crystal, space group, method, Na NQCC (absolute value) [MHz], maximum sodium nuclear quadrupole resonance (NQR) frequency [MHz], EFG tensor eigenvalue Vzz for Cu [×10²¹ V/m²], Cu-site field-gradient asymmetry parameter, Cu NQCC (absolute value) [MHz], maximum copper nuclear quadrupole resonance (NQR) frequency [MHz]
monoclinic K2NaCu2Br6, "C2/m, No. 12", r2SCAN+U+rVV10, 1.20, 0.647, -3.71, 0.62, 19.8, 10.5